DFT results

| Formula | Symmetry | System | Method | Remark | Result | experiment |
|---|---|---|---|---|---|---|
| Co3Mn5 | Cmmm | (001) facet, top layer Mn3Co, then Mn2Co2 | DFT-r2SCAN | - | work function φ 4.66 eV | - |
| barium oxide | P63/mmc | (11-20) facet, top layer BaO, then BaO | r2SCAN+rVV10 | - | surface energy σ 0.55 J/m² | - |
| Ba2O6SeSr | Fm-3m | interstitial Sr, in the growth regime where the defect forms most readily | r2SCAN with HSE06 band edges | further charges may be stable | formation energy ΔE_f with the Fermi level at the center of the bandgap 7.45 eV | - |
| ordered Hf0.5Zr0.5O2 | Pc | substitutional Al on the Hf site, ordered arrangement of the alloy atoms | PBE0 | the host may rearrange around Al_Hf(+1) | (0/+) donor level above the valence band 0.89 eV | - |
| Cl6PaTi | C2/m | - | r2SCAN+U+rVV10 | - | calculated lowest direct bandgap 1.12 eV; calculated E_g (with SOC) 0.95 eV | - |
| Ca3Ge2P4 | P21/c | substitutional S on the P site, crystallographic site 4e, x/a = 0.0, y/b = 0.56, z/c = 0.75 | DFT-HSE06 | further charges may be stable | (-/+) transition level above the valence band 1.32 eV; (-/+) transition level below the conduction band 0.06 eV | - |
| cesium tin(IV) iodide double perovskite | - | (110) facet, top layer half a plane of I, then Cs2SnI2, from the bulk band edges | DFT-HSE06 | - | E_vac − E_CBM 5.79 eV | - |
| Ir4Si5 | P21/m | pair of Ir_Si and Si_Ir antisite defects, charge: 0 | DFT-r2SCAN | - | formation energy of a pair of neighbouring anti-site defects 1.74 eV | - |
| lisiguangite (BiCuPtS3) | - | Cu-site vacancy, in the growth regime where the defect forms most readily | r2SCAN with HSE06 band edges | - | formation energy ΔE_f with the Fermi level at the center of the bandgap 0.49 eV | - |
| sapphire (alumina) | - | substitutional Mg on the Al site neighboring an Al-site vacancy | PBE0 | Mg_Al–v_Al(+2) can rearrange into a lower defect; the host may rearrange around Mg_Al–v_Al(+2); Mg_Al–v_Al(+1) can rearrange into a lower defect; the host may rearrange around Mg_Al–v_Al(+1); Mg_Al–v_Al can rearrange into a lower defect | (+/2+) double donor level above the valence band 0.90 eV | - |
| Ba5N6Si2 | P212121 | (010) facet, top layer Ba, then Ba, N and N, from the bulk band edges | DFT-HSE06 | The ionisation energy lies outside the usual range, so it may be wrong | ionization potential (IP) 1.71 eV | - |
| ordered In0.25Al0.75Sb | P-43m | substitutional Co on the In site, in the growth regime where the defect forms most readily | r2SCAN+rVV10 with HSE06 band edges | - | formation energy ΔE_f with the Fermi level at the center of the bandgap 1.61 eV | - |
| c-indium oxide | - | substitutional Zr on the In site neighboring substitutional Zr on the In site | DFT-HSE06 | - | net magnetic moment of the defect with charge +2 0 μ_B | - |
| cuprite cuprous oxide | - | substitutional Mg on the Cu site neighboring an O-site vacancy | DFT-HSE06 | Mg_Cu–v_O(+1) has rearranged away from the named sites; shallow levels aren't counted | highest charge state in which the defect is stable 1 e | - |
| zinc blende Si0.5Ge0.5 | - | interstitial F, ordered arrangement of the alloy atoms | DFT-HSE06 | F_i(+1) can rearrange into a lower defect; F_i can rearrange into a lower defect | net magnetic moment of the defect with charge +1 0 μ_B | - |
| Ag2AlInO4 | P-3m1 | substitutional Mg on the Al site | r2SCAN with HSE06 band edges | further charges may be stable | (-/0) acceptor level above the valence band 0.46 eV; (-/0) acceptor level below the conduction band 1.58 eV | - |
| BaAg2O2 | I41/amd | (100) surface, ending in half a plane of Ag over BaAgO2 | DFT-r2SCAN | - | surface energy σ 0.58 J/m² | - |
| rutile titanium dioxide | - | substitutional H on the O site | DFT-HSE06 | further charges may be stable | (0/+) donor level above the valence band 3.06 eV; (0/+) donor level below the conduction band 0.34 eV | TiO2 (phase not stated): defect level below the conduction band 20 meV (for H, shallow donor) |
| ScTi2N3 | Immm | dilute Al solute | DFT-r2SCAN | it replaces Sc | ΔH_soln (at solute saturation) 1.03 eV; solute relaxation volume -5.1 Å³ per solute atom | - |
| baddeleyite-type niobium oxynitride | P21/c | (100) facet, top layer O, then Nb | DFT-r2SCAN | - | surface energy σ 1.32 J/m² | - |
| AlPSe | C2/m | - | r2SCAN+rVV10 | - | calculated E_g 0.81 eV | - |
| BCa3N3 | P4/mmm | neutral N-site vacancy, 1c site (0.5, 0.5, 0), under N-rich conditions | DFT-r2SCAN | - | defect formation energy 3.04 eV | - |
| γ-bismuth triborate | P21/c | substitutional Cl on the O site, 4e site at (0.23, 0.58, 0.94), most favorable growth conditions for the defect | r2SCAN with HSE06 band edges | further charges may be stable | formation energy ΔE_f with the Fermi level at the center of the bandgap 1.71 eV | - |
| bulk 2H-tungsten disulfide | - | B interstitial migration, q = -1 | RPA+ on HSE06's orbitals | The program warned of gap_may_close; this method missed its lab check | ΔE_m for migration in the (0 0 1) plane 1.48 eV | - |